- vapor-phase exchange reaction of HfCl$_{4}$ with SiH$_{3}$N(CH$_{3}$)$_{2}$ yielding Hf(N(CH$_{3}$)$_{2}$)Cl$_{3}$ and SiH$_{3}$Cl: transition-state theory with Eckart tunneling on r2SCAN-D4//ωB97X-D3(BJ) (remark: not checked against measurements) log10 rate constant (cm3 molecule-1 s-1, 100 °C, high-P limit) -19.6, log10 rate constant (cm3 molecule-1 s-1, 200 °C, high-P limit) -18.7, log10 rate constant (cm3 molecule-1 s-1, 300 °C, high-P limit) -18.1, log10 rate constant (cm3 molecule-1 s-1, 400 °C, high-P limit) -17.6
- gas-phase reaction Si(CH3)3(N(CH3)2) + SiH3OH → Si(CH3)3(OSiH3) + HN(CH3)2, second reactant: a molecular model of a lone silanol, in its smallest model; surface modeled: silica: transition-state theory with Eckart tunneling on PW6B95-D3(BJ)//ωB97X-D3(BJ) (remark: not checked against measurements) log10 rate constant (cm3 molecule-1 s-1, 100 °C, high-P limit) -22.1, log10 rate constant (cm3 molecule-1 s-1, 200 °C, high-P limit) -20.7, log10 rate constant (cm3 molecule-1 s-1, 300 °C, high-P limit) -19.9, log10 rate constant (cm3 molecule-1 s-1, 400 °C, high-P limit) -19.2
- O-atom transfer RhCl3(g) + N2O(g) → RhOCl3(g) + N2(g): transition-state theory with Eckart tunneling on CCSD(T)//ωB97X-D3(BJ) (remark: the same calculation in ωB97M-V missed its lab check on rates; a ground state's spin is unsure; a large T1 diagnostic; its basis overbinds saddles with such heavy atoms, so the barrier is probably too low) log10 rate constant (cm3 molecule-1 s-1, 100 °C, high-P limit) -21.6, log10 rate constant (cm3 molecule-1 s-1, 200 °C, high-P limit) -19.7, log10 rate constant (cm3 molecule-1 s-1, 300 °C, high-P limit) -18.4, log10 rate constant (cm3 molecule-1 s-1, 400 °C, high-P limit) -17.5
- gas-phase reaction Hf(CH3O)3Cp + Si(OH)2(OSiH3)2 → Hf(OSi(OH)(OSiH3)2)(CH3O)2Cp + CH3OH, second reactant: a molecular model of a geminal silanol; surface modeled: silica: transition-state theory with Eckart tunneling on PW6B95-D3(BJ)//ωB97X-D3(BJ) (remark: not checked against measurements; overstated, as the saddle lies below the reactants) log10 rate constant (cm3 molecule-1 s-1, 100 °C, high-P limit) -12.5, log10 rate constant (cm3 molecule-1 s-1, 200 °C, high-P limit) -13.8, log10 rate constant (cm3 molecule-1 s-1, 300 °C, high-P limit) -14.6, log10 rate constant (cm3 molecule-1 s-1, 400 °C, high-P limit) -15.1
- homogeneous gas reaction AlH(CH$_{3}$)$_{2}$ + NH$_{2}$ → Al(CH$_{3}$)$_{2}$ + NH$_{3}$ (abstraction route): transition-state theory with Eckart tunneling on CCSD(T)//ωB97X-D3(BJ) (remark: this method's rates of abstraction were about tenfold off measurements; in ωB97M-V at 300 °C it's limited by collisions, so only an upper bound; overstated, as the saddle lies below the reactants) log10 rate constant (cm3 molecule-1 s-1, 100 °C, high-P limit) -9.2, log10 rate constant (cm3 molecule-1 s-1, 200 °C, high-P limit) -9.2, log10 rate constant (cm3 molecule-1 s-1, 300 °C, high-P limit) -9.1, log10 rate constant (cm3 molecule-1 s-1, 400 °C, high-P limit) -9.1
- gas-phase oxidative addition NbCp(CO)3 + NH3 → NbH(NH2)Cp(CO)3: transition-state theory with Eckart tunneling on PW6B95-D3(BJ)//ωB97X-D3(BJ) (remark: the same calculation in ωB97M-V missed its lab check on rates; may be far slower at low pressure) log10 rate constant (cm3 molecule-1 s-1, 100 °C, high-P limit) -18.4, log10 rate constant (cm3 molecule-1 s-1, 200 °C, high-P limit) -17.4, log10 rate constant (cm3 molecule-1 s-1, 300 °C, high-P limit) -16.8, log10 rate constant (cm3 molecule-1 s-1, 400 °C, high-P limit) -16.2
- Zn(CH$_{3}$)$_{2}$ + HCOOH → Zn(HCOO)(CH$_{3}$) + CH$_{4}$ (gas-phase protonolysis): transition-state theory with Eckart tunneling on PW6B95-D3(BJ)//ωB97X-D3(BJ) (remark: the same calculation in ωB97M-V missed its lab check on rates) log10 rate constant (cm3 molecule-1 s-1, 100 °C, high-P limit) -15.2, log10 rate constant (cm3 molecule-1 s-1, 200 °C, high-P limit) -15.0, log10 rate constant (cm3 molecule-1 s-1, 300 °C, high-P limit) -14.8, log10 rate constant (cm3 molecule-1 s-1, 400 °C, high-P limit) -14.6
- the gas-phase abstraction SnCl2 + H → SnCl + HCl: transition-state theory with Eckart tunneling on CCSD(T)//ωB97X-D3(BJ) (remark: this method's rates of abstraction were about tenfold off measurements; overstated, as the saddle lies below the reactants; its basis overbinds saddles with such heavy atoms, so the barrier is probably too low) log10 rate constant (cm3 molecule-1 s-1, 100 °C, high-P limit) -10.0, log10 rate constant (cm3 molecule-1 s-1, 200 °C, high-P limit) -10.1, log10 rate constant (cm3 molecule-1 s-1, 300 °C, high-P limit) -10.1, log10 rate constant (cm3 molecule-1 s-1, 400 °C, high-P limit) -10.2
- gas-phase reaction HfCl4 + Si(OH)2(OSiH3)2 → Hf(OSi(OH)(OSiH3)2)Cl3 + HCl, second reactant: a molecular model of a geminal silanol; surface modeled: silica: transition-state theory with Eckart tunneling on ωB97M-V//ωB97X-D3(BJ) (remark: not checked against measurements; another of the model's groups binds in the highest saddle, which may lie too low; overstated, as the saddle lies below the reactants) log10 rate constant (cm3 molecule-1 s-1, 100 °C, high-P limit) -13.1, log10 rate constant (cm3 molecule-1 s-1, 200 °C, high-P limit) -13.8, log10 rate constant (cm3 molecule-1 s-1, 300 °C, high-P limit) -14.3, log10 rate constant (cm3 molecule-1 s-1, 400 °C, high-P limit) -14.5
- gas-phase reaction Hf(MeCp)2(CH3)2 + cyclo[NHSiH2NHSiH2] → Hf(cyclo[NSiH2NHSiH2])(MeCp)(CH3)2 + MeCpH, second reactant: a molecular model of a silazane ring of two Si; surface modeled: silicon nitride; MeCpH: 1-methylcyclopentadiene: transition-state theory with Eckart tunneling on PBE0-D3(BJ)//ωB97X-D3(BJ) (remark: not checked against measurements; a structure keeps a stray imaginary mode) log10 rate constant (cm3 molecule-1 s-1, 100 °C, high-P limit) -30.6, log10 rate constant (cm3 molecule-1 s-1, 200 °C, high-P limit) -27.5, log10 rate constant (cm3 molecule-1 s-1, 300 °C, high-P limit) -25.4, log10 rate constant (cm3 molecule-1 s-1, 400 °C, high-P limit) -23.9
- gas-phase reaction CH3C(O)OH + cyclo[OSiH2OSiH2] → CH3C(O)OSiH2OSiH2OH, second reactant: a molecular model of a siloxane ring of two Si; surface modeled: silica: transition-state theory with Eckart tunneling on ωB97M-V//ωB97X-D3(BJ) (remark: not checked against measurements; overstated, as the saddle lies below the reactants) log10 rate constant (cm3 molecule-1 s-1, 100 °C, high-P limit) -11.0, log10 rate constant (cm3 molecule-1 s-1, 200 °C, high-P limit) -11.8, log10 rate constant (cm3 molecule-1 s-1, 300 °C, high-P limit) -12.3, log10 rate constant (cm3 molecule-1 s-1, 400 °C, high-P limit) -12.6
- the gas-phase abstraction Al(CH3CH(CH3)O)(CH3)2 + OH → Al(CH3CH(CH3)O)(CH2)(CH3) + H2O: transition-state theory with Eckart tunneling on PW6B95-D3(BJ)//ωB97X-D3(BJ) (remark: in ωB97M-V at 300 °C it's limited by collisions, so only an upper bound; overstated, as the saddle lies below the reactants; the pair may be trapped as a complex) log10 rate constant (cm3 molecule-1 s-1, 100 °C, high-P limit) -9.2, log10 rate constant (cm3 molecule-1 s-1, 200 °C, high-P limit) -9.2, log10 rate constant (cm3 molecule-1 s-1, 300 °C, high-P limit) -9.1, log10 rate constant (cm3 molecule-1 s-1, 400 °C, high-P limit) -9.1
- vapor-phase exchange reaction of MoCl$_{4}$ with SiH$_{3}$N(CH$_{3}$)$_{2}$ yielding Mo(N(CH$_{3}$)$_{2}$)Cl$_{3}$ and SiH$_{3}$Cl: transition-state theory with Eckart tunneling on PW6B95-D3(BJ)//ωB97X-D3(BJ) (remark: not checked against measurements; overstated, as the saddle lies below the reactants) log10 rate constant (cm3 molecule-1 s-1, 100 °C, high-P limit) -15.1, log10 rate constant (cm3 molecule-1 s-1, 200 °C, high-P limit) -15.2, log10 rate constant (cm3 molecule-1 s-1, 300 °C, high-P limit) -15.3, log10 rate constant (cm3 molecule-1 s-1, 400 °C, high-P limit) -15.3
- the gas-phase oxidative addition Pt(CH3)2(CO)2 + HCl → PtH(CH3)2Cl(CO)2: transition-state theory with Eckart tunneling on CCSD(T)//ωB97X-D3(BJ) (remark: the same calculation in ωB97M-V missed its lab check on rates; may be far slower at low pressure; its basis overbinds saddles with such heavy atoms, so the barrier is probably too low) log10 rate constant (cm3 molecule-1 s-1, 100 °C, high-P limit) -36.2, log10 rate constant (cm3 molecule-1 s-1, 200 °C, high-P limit) -31.3, log10 rate constant (cm3 molecule-1 s-1, 300 °C, high-P limit) -28.1, log10 rate constant (cm3 molecule-1 s-1, 400 °C, high-P limit) -25.9
- homogeneous gas reaction BCl$_{3}$ + CH$_{3}$ → BCl$_{2}$ + CH$_{3}$Cl (abstraction route): transition-state theory with Eckart tunneling on ωB97M-V//ωB97X-D3(BJ) log10 rate constant (cm3 molecule-1 s-1, 100 °C, high-P limit) -33.7, log10 rate constant (cm3 molecule-1 s-1, 200 °C, high-P limit) -29.2, log10 rate constant (cm3 molecule-1 s-1, 300 °C, high-P limit) -26.3, log10 rate constant (cm3 molecule-1 s-1, 400 °C, high-P limit) -24.3
- the gas-phase abstraction AlH(CH3)2 + CH3 → AlH(CH2)(CH3) + CH4: transition-state theory with Eckart tunneling on PBE0-D3(BJ)//ωB97X-D3(BJ) log10 rate constant (cm3 molecule-1 s-1, 100 °C, high-P limit) -16.6, log10 rate constant (cm3 molecule-1 s-1, 200 °C, high-P limit) -15.9, log10 rate constant (cm3 molecule-1 s-1, 300 °C, high-P limit) -15.4, log10 rate constant (cm3 molecule-1 s-1, 400 °C, high-P limit) -15.0
- vapor-phase ligand metathesis of Si(OCH$_{3}$)$_{4}$ with AlH$_{3}$ giving SiH(OCH$_{3}$)$_{3}$ and AlH$_{2}$(CH$_{3}$O): transition-state theory with Eckart tunneling on r2SCAN-D4//ωB97X-D3(BJ) (remark: not checked against measurements; overstated, as the saddle lies below the reactants) log10 rate constant (cm3 molecule-1 s-1, 100 °C, high-P limit) -9.6, log10 rate constant (cm3 molecule-1 s-1, 200 °C, high-P limit) -10.2, log10 rate constant (cm3 molecule-1 s-1, 300 °C, high-P limit) -10.7, log10 rate constant (cm3 molecule-1 s-1, 400 °C, high-P limit) -11.0
- gas-phase reaction HfI4 + Si(NH2)4 → Hf(NH2)I3 + SiI(NH2)3, second reactant: a molecular model of an amino group; surface modeled: silicon nitride: transition-state theory with Eckart tunneling on PW6B95-D3(BJ)//ωB97X-D3(BJ) (remark: not checked against measurements; the pair has a much lower bound form, so the molecule may stay on the site instead; another of the model's groups binds in the highest saddle, which may lie too low; overstated, as the saddle lies below the reactants; the pair may be trapped as a complex) log10 rate constant (cm3 molecule-1 s-1, 100 °C, high-P limit) -11.9, log10 rate constant (cm3 molecule-1 s-1, 200 °C, high-P limit) -10.8, log10 rate constant (cm3 molecule-1 s-1, 300 °C, high-P limit) -11.3, log10 rate constant (cm3 molecule-1 s-1, 400 °C, high-P limit) -12.0
- gas-phase oxidative addition Ir(MeCp) + H2O → IrH(MeCp)(OH): transition-state theory with Eckart tunneling on r2SCAN-D4//ωB97X-D3(BJ) (remark: the same calculation in ωB97M-V missed its lab check on rates; needs a change of spin, so may be far slower; overstated, as the saddle lies below the reactants; may be far slower at low pressure; strong spin-orbit coupling is left out) singlet-channel log₁₀[k$_{∞}$(100 °C)/(cm³ molecule⁻¹ s⁻¹)] -9.3, singlet-channel log₁₀[k$_{∞}$(200 °C)/(cm³ molecule⁻¹ s⁻¹)] -9.2, singlet-channel log₁₀[k$_{∞}$(300 °C)/(cm³ molecule⁻¹ s⁻¹)] -9.2, singlet-channel log₁₀[k$_{∞}$(400 °C)/(cm³ molecule⁻¹ s⁻¹)] -9.3
- reaction of Pt(CH$_{3}$)$_{2}$(CO)$_{2}$ with SiH$_{4}$ to form Pt(SiH$_{3}$)(CH$_{3}$)(CO)$_{2}$ and CH$_{4}$ in the gas phase: transition-state theory with Eckart tunneling on CCSD(T)//ωB97X-D3(BJ) (remark: not checked against measurements; its basis overbinds saddles with such heavy atoms, so the barrier is probably too low) log10 rate constant (cm3 molecule-1 s-1, 100 °C, high-P limit) -26.6, log10 rate constant (cm3 molecule-1 s-1, 200 °C, high-P limit) -23.9, log10 rate constant (cm3 molecule-1 s-1, 300 °C, high-P limit) -22.0, log10 rate constant (cm3 molecule-1 s-1, 400 °C, high-P limit) -20.7
- gas-phase reaction CuI + SiH$_{3}$ → Cu + SiH$_{3}$I: transition-state theory with Eckart tunneling on ωB97M-V//ωB97X-D3(BJ) (remark: not checked against measurements; overstated, as the saddle lies below the reactants) log10 rate constant (cm3 molecule-1 s-1, 100 °C, high-P limit) -9.4, log10 rate constant (cm3 molecule-1 s-1, 200 °C, high-P limit) -9.4, log10 rate constant (cm3 molecule-1 s-1, 300 °C, high-P limit) -9.6, log10 rate constant (cm3 molecule-1 s-1, 400 °C, high-P limit) -9.9
- abstraction RhCl3(g) + H(g) → RhCl2(g) + HCl(g): transition-state theory with Eckart tunneling on ωB97M-V//ωB97X-D3(BJ) (remark: not checked against measurements; in ωB97M-V at 300 °C it's limited by collisions, so only an upper bound; a ground state's spin is unsure; needs a change of spin, so may be far slower; overstated, as the saddle lies below the reactants) log10 k$_{∞}$ (cm³ molec⁻¹ s⁻¹, doublet PES, T = 100 °C) -8.7, log10 k$_{∞}$ (cm³ molec⁻¹ s⁻¹, doublet PES, T = 200 °C) -8.6, log10 k$_{∞}$ (cm³ molec⁻¹ s⁻¹, doublet PES, T = 300 °C) -8.6, log10 k$_{∞}$ (cm³ molec⁻¹ s⁻¹, doublet PES, T = 400 °C) -8.5
- gas-phase reaction RuCp2 + Si(NH2)4 → Ru(NHSi(NH2)3)Cp + CpH, second reactant: a molecular model of an amino group; surface modeled: silicon nitride: transition-state theory with Eckart tunneling on ωB97M-V//ωB97X-D3(BJ) (remark: not checked against measurements; another of the model's groups binds in the highest saddle, which may lie too low) log10 rate constant (cm3 molecule-1 s-1, 100 °C, high-P limit) -42.6, log10 rate constant (cm3 molecule-1 s-1, 200 °C, high-P limit) -36.7, log10 rate constant (cm3 molecule-1 s-1, 300 °C, high-P limit) -32.8, log10 rate constant (cm3 molecule-1 s-1, 400 °C, high-P limit) -30.1
- SiCl$_{4}$ + H$_{2}$O$_{2}$ → SiCl$_{3}$OOH + HCl (gas-phase protonolysis): transition-state theory with Eckart tunneling on ωB97M-V//ωB97X-D3(BJ) (remark: this method missed its lab check on rates) log10 rate constant (cm3 molecule-1 s-1, 100 °C, high-P limit) -28.0, log10 rate constant (cm3 molecule-1 s-1, 200 °C, high-P limit) -25.0, log10 rate constant (cm3 molecule-1 s-1, 300 °C, high-P limit) -23.0, log10 rate constant (cm3 molecule-1 s-1, 400 °C, high-P limit) -21.6
- the gas-phase ligand exchange Mo(CH2CHCH2)Cp(CO)2 + SiH2Cl2 → MoCpCl(CO)2 + SiH2ClCH2CHCH2: transition-state theory with Eckart tunneling on PBE0-D3(BJ)//ωB97X-D3(BJ) (remark: not checked against measurements; part of the path wasn't followed, so the barrier may be higher) log10 rate constant (cm3 molecule-1 s-1, 100 °C, high-P limit) -35.9, log10 rate constant (cm3 molecule-1 s-1, 200 °C, high-P limit) -31.6, log10 rate constant (cm3 molecule-1 s-1, 300 °C, high-P limit) -28.7, log10 rate constant (cm3 molecule-1 s-1, 400 °C, high-P limit) -26.7
- Al(CH$_{3}$)$_{3}$ + HN(CH$_{3}$)$_{2}$ → Al(N(CH$_{3}$)$_{2}$)(CH$_{3}$)$_{2}$ + CH$_{4}$ (protonolysis, gas phase): transition-state theory with Eckart tunneling on ωB97M-V//ωB97X-D3(BJ) (remark: this method missed its lab check on rates) log10 rate constant (cm3 molecule-1 s-1, 100 °C, high-P limit) -16.3, log10 rate constant (cm3 molecule-1 s-1, 200 °C, high-P limit) -16.0, log10 rate constant (cm3 molecule-1 s-1, 300 °C, high-P limit) -15.7, log10 rate constant (cm3 molecule-1 s-1, 400 °C, high-P limit) -15.4
- gas-phase protolysis WH2Cp2 + HI → WH2CpI + CpH: transition-state theory with Eckart tunneling on PBE0-D3(BJ)//ωB97X-D3(BJ) (remark: the same calculation in ωB97M-V missed its lab check on rates) log10 rate constant (cm3 molecule-1 s-1, 100 °C, high-P limit) -25.0, log10 rate constant (cm3 molecule-1 s-1, 200 °C, high-P limit) -21.6, log10 rate constant (cm3 molecule-1 s-1, 300 °C, high-P limit) -20.1, log10 rate constant (cm3 molecule-1 s-1, 400 °C, high-P limit) -19.1
- vapor-phase ligand metathesis of MoO$_{2}$Cl$_{2}$ with Zn(C$_{2}$H$_{5}$)$_{2}$ giving MoO$_{2}$(C$_{2}$H$_{5}$)Cl and Zn(C$_{2}$H$_{5}$)Cl: transition-state theory with Eckart tunneling on PBE0-D3(BJ)//ωB97X-D3(BJ) (remark: not checked against measurements) log10 rate constant (cm3 molecule-1 s-1, 100 °C, high-P limit) -16.4, log10 rate constant (cm3 molecule-1 s-1, 200 °C, high-P limit) -16.3, log10 rate constant (cm3 molecule-1 s-1, 300 °C, high-P limit) -16.2, log10 rate constant (cm3 molecule-1 s-1, 400 °C, high-P limit) -16.1
- the gas-phase reaction MoOCl4 + Si(OH)(CH3)(OSiH3)2 → MoO(OSi(CH3)(OSiH3)2)Cl3 + HCl, second reactant: a molecular model of a silanol beside a methyl; surface modeled: a low-k organosilicate: transition-state theory with Eckart tunneling on ωB97M-V//ωB97X-D3(BJ) (remark: not checked against measurements) log10 rate constant (cm3 molecule-1 s-1, 100 °C, high-P limit) -16.8, log10 rate constant (cm3 molecule-1 s-1, 200 °C, high-P limit) -16.8, log10 rate constant (cm3 molecule-1 s-1, 300 °C, high-P limit) -16.8, log10 rate constant (cm3 molecule-1 s-1, 400 °C, high-P limit) -16.7
- abstraction AlCl3(g) + SiCl3(g) → AlCl2(g) + SiCl4(g): transition-state theory with Eckart tunneling on CCSD(T)//ωB97X-D3(BJ) (remark: this method's rates of abstraction were about tenfold off measurements) log10 rate constant (cm3 molecule-1 s-1, 100 °C, high-P limit) -21.5, log10 rate constant (cm3 molecule-1 s-1, 200 °C, high-P limit) -20.2, log10 rate constant (cm3 molecule-1 s-1, 300 °C, high-P limit) -19.3, log10 rate constant (cm3 molecule-1 s-1, 400 °C, high-P limit) -18.6
- homogeneous gas reaction in which Co(CH$_{2}$CHCH$_{2}$)(CO)$_{2}$ oxidatively adds SiH$_{4}$ to afford CoH(CH$_{2}$CHCH$_{2}$)(SiH$_{3}$)(CO)$_{2}$: transition-state theory with Eckart tunneling on PBE0-D3(BJ)//ωB97X-D3(BJ) (remark: the same calculation in ωB97M-V missed its lab check on rates; part of the path wasn't followed, so the barrier may be higher; overstated, as the saddle lies below the reactants; may be far slower at low pressure) log10 rate constant (cm3 molecule-1 s-1, 100 °C, high-P limit) -12.6, log10 rate constant (cm3 molecule-1 s-1, 200 °C, high-P limit) -12.9, log10 rate constant (cm3 molecule-1 s-1, 300 °C, high-P limit) -13.0, log10 rate constant (cm3 molecule-1 s-1, 400 °C, high-P limit) -13.0
- addition reaction OsO$_{4}$ + SiH$_{4}$ → OsO$_{2}$(SiH$_{3}$O)(OH) in the gas phase: transition-state theory with Eckart tunneling on r2SCAN-D4//ωB97X-D3(BJ) (remark: not checked against measurements; may be far slower at low pressure) log10 rate constant (cm3 molecule-1 s-1, 100 °C, high-P limit) -20.8, log10 rate constant (cm3 molecule-1 s-1, 200 °C, high-P limit) -19.0, log10 rate constant (cm3 molecule-1 s-1, 300 °C, high-P limit) -17.8, log10 rate constant (cm3 molecule-1 s-1, 400 °C, high-P limit) -16.9